DFT results

At the r²SCAN level, orthorhombic La$_{2}$PtSn$_{4}$ (space group Amm2, orthorhombic) shows a free-carrier plasma frequency of 3.61 eV, a root mean square (RMS) electron velocity on the Fermi surface of 5.95 ×10⁵ m/s, an electrical resistivity times electron MFP of 23.7 ×10⁻¹⁶ Ω m², a smallest principal plasma frequency of 2.72 eV, a largest principal plasma frequency of 4.01 eV and a resistivity–mean free path product along the best axis of 19.1 ×10⁻¹⁶ Ω m².
According to r²SCAN, orthorhombic Ca$_{3}$Ga$_{11}$ (space group Immm, orthorhombic) has an E$_{form}$ of -0.39 eV atom⁻¹.
At the r²SCAN level, orthorhombic MgBeO$_{2}$ (space group Pna2$_{1}$, orthorhombic) shows a 2p orbital population per O atom (occupied states) of 5.2 and a barycentre of the filled part of the O 2p band referenced to the valence band edge E$_{v}$ of -1.90 eV.
According to r²SCAN, cubic Nd$_{3}$Ga (space group Pm$\bar{3}$m, cubic) (remark: 4f levels left out) has a calculated VBM–CBM gap of 0.00 eV.
According to r²SCAN, orthorhombic CrFe$_{14}$Zn (space group Cmmm, orthorhombic) has a ρλ along the worst axis of 14.6 ×10⁻¹⁶ Ω m² and a transport spin polarisation of 58 %.
According to r²SCAN, Ta4Ni4Ir5 (space group I4/m) has a 5d-projected local density of states at the Fermi level per eV per tantalum atom of 0.40, a 3d-projected local density of states at the Fermi level per eV per nickel atom of 0.58 and a 5d-projected local density of states at the Fermi level per eV per iridium atom of 0.27.
According to r²SCAN+rVV10, trigonal CaZn$_{2}$(BO$_{3}$)$_{2}$ (space group P$\bar{3}$, trigonal) has an average Ca Bader charge of 1.64 e, an average Zn Bader charge of 1.32 e, an average B Bader charge of 2.39 e and an average O Bader charge of -1.51 e.
According to r²SCAN+rVV10 shifted to the HSE06 gap, trigonal KYPuCl$_{6}$ (space group P$\bar{3}$1c, trigonal) has a calculated absorption threshold measured from the band-gap energy of 0.06 eV, a direct optical absorption onset E$_{onset}$ at 10 μm⁻¹ of 1.86 eV, a 589 nm absorption coefficient due to k-conserving transitions of 22 per μm and an ideal solar cell efficiency for a 0.5 μm thick absorber with direct absorption only of 26.4 %.
According to r²SCAN, Mn2PtGa (space group P4/mmm) has a largest sphere-integrated spin magnetic moment of 3.84 μB and an energy of the most stable non-altermagnetic spin configuration with respect to the most stable altermagnetic one of -195 meV per magnetic atom.
According to r²SCAN, monoclinic Sr$_{2}$TiS$_{8}$O$_{28}$ (space group P2$_{1}$/c, monoclinic) has an avg. Bader vol. (Sr) of 17.0 Å3, an avg. Bader vol. (Ti) of 6.8 Å3, an avg. Bader vol. (S) of 3.8 Å3 and an avg. Bader vol. (O) of 16.2 Å3.
At the HSE06 level, In2O3 (space group Pbcn) shows a calculated VBM–CBM gap of 2.48 eV. When In2O3 (bixbyite, Ia-3) is measured, the band gap is 2.9 eV.
At the r²SCAN level, rhombohedral La$_{3}$MgZn$_{4}$ (space group R$\bar{3}$m, rhombohedral) shows a DOS at the Fermi level of 0.71 per eV per atom.